Calculated properties

Compound; Symmetry; Theory; Result
Ir4PdAuZn6; I4/mmm; r2SCAN; volume 13.9 Å3/atom
RuCu2Al; F-43m; vdW-DF-C09; "density of electronic states g(E) within roughly 0.2 eV on either side of the Fermi level 0.374 states/eV per atom; mean Fermi speed 5.044 10⁵ m/s"